{"formula": "BN", "sg": "#216", "case": "V_B-C_B pair, charge 0, spin 1, about Cs symmetry, nucleus: B with 4 N at 1.51 to 1.58 Å, 1.51 Å from the atom with the most spin", "xc": "r2SCAN on HSE06 geometries", "quadrupole coupling eQVzz/h of ¹¹B [MHz]": -0.56, "net spin on the atom (in its Voronoi cell) [electrons]": -0.009}